| Crystal | Case | Theory | Remark | Initial-state O 1s core-level binding energy shift relative to the O average in the defect-free film [eV] | O 1s BE shift (initial state only, same atom, defective minus pristine) [eV] |
|---|---|---|---|---|---|
| a-InGaZnO (In:Ga:Zn = 2:1:1) | O atom (bonded to 3 In and 1 Zn; 3.50 Å from the defect) at an O vacancy (charge 0; the missing O was bonded to 2 In, 1 Ga and 1 Zn; nearest metals Zn at 1.4 Å, In at 2.3 Å, In at 2.4 Å, Ga at 2.4 Å and Zn at 3.5 Å) | r2SCAN meta-GGA | not checked against measurements; a learned potential made the glass; it may ionize in a larger cell; with the core hole its sign may differ | -0.30 | -0.25 |
| a-InGaZnO (In:Ga:Zn = 1:4:1) | O atom (bonded to 1 In and 3 Ga; to 1 In and 2 Ga without the defect; 3.03 Å from the defect) at an O vacancy holding one H (charge -1; as H on metal; the missing O was bonded to 3 Ga; nearest metals Ga at 1.8 Å, Ga at 2.2 Å, Ga at 2.4 Å, Ga at 2.8 Å and Zn at 3.2 Å) | r2SCAN meta-GGA | not checked against measurements; a learned potential made the glass; it may ionize in a larger cell; metals trap two of the electrons, and in HSE06 such forms are almost never as stable as charge +1; without the cell's charged background, about 0.2 eV higher per unit of positive charge; with the core hole its sign may differ | -0.25 | 0.11 |